DFT results

formula & space group & measured & functional & result \\
\hline
cubic ferric fluoride & Pm-3m, cubic & - & r2SCAN+U & relative volume change on filling with lithium -6.4 %; average Li insertion potential vs. Li metal 3.32 V; average binding energy Eb of Li in the voids of the host lattice 3.32 eV atom⁻¹; ΔE vs. competing phases (Li-filled host) 28 meV atom⁻¹; average Li insertion potential 3.32 V \\
orthorhombic Rh1 Ti1 & Cmmm, orthorhombic & - & r²SCAN & largest local moment 0.73 μ_B; magnetisation μ0M 0.00 T; Fermi-level spin polarization magnitude 0.0 %; energy of the lowest non-ferromagnetic order relative to the ferromagnetic state -4 meV per magnetic atom \\
GeCl2F2 & P21/c & - & r2SCAN+D4 & heat of formation -1.83 eV atom⁻¹ \\
tetragonal Cu1 O1 P1 Th1 & P4/nmm, tetragonal & - & r²SCAN & heat of formation -2.18 eV atom⁻¹ \\
triclinic Ni1 O6 Sr2 Te1 & P-1, triclinic & Ni1 O6 Sr2 Te1 (monoclinic distorted perovskite, C2/m): density = 6.15 g/cm³ (X-ray density, X-ray diffraction) & r²SCAN & volumetric mass density 6.15 g cm⁻³; ΔE vs. competing phases -35 meV atom⁻¹; cohesion energy 4.89 eV atom⁻¹ \\
PaRu2In & Fm-3m & - & r²SCAN & heat of formation -0.43 eV atom⁻¹ \\
BiAlO3 & Cm & - & optB86b-vdW & heat of formation -2.26 eV atom⁻¹ \\
orthorhombic Ba1 Ge1 Ni1 & Pnma, orthorhombic & - & GGA-PBE & volumetric mass density 5.82 g cm⁻³; ΔE vs. competing phases -44 meV atom⁻¹; cohesion energy 3.96 eV atom⁻¹; Fermi-level density of states 0.68 per eV per atom \\